1. VMnFe in P3m1: r2SCAN meta-GGA spectral position of the reflectivity minimum 510 nm, reflectance R(λ_dip) 53 %
2. rhombohedral InBiTl2Br6 in R3: r²SCAN+rVV10 Pugh's ductility index (B/G) 3.77, longitudinal sound velocity vL 1.63 km s⁻¹, vt 0.72 km s⁻¹, mean sound speed 0.81 km s⁻¹, Debye temperature 74 K, lower limit of lattice thermal conductivity 0.16 W m⁻¹ K⁻¹
3. cubic Fr2SiCl6 in Fm-3m: HSE06 hybrid DFT calculated band-gap energy 4.69 eV
4. tetragonal SnNi2Sc5 in I4/mcm, recoil-free γ-ray resonance absorption by tin-119: r2SCAN meta-GGA δIS (Sn, rel. to CaSnO3 or SnO2) 1.74 mm/s, electric quadrupole splitting at the tin nucleus 0.31 mm/s, Vzz at the Sn nucleus -3.70 ×10²¹ V/m², quadrupole asymmetry parameter for tin 0.00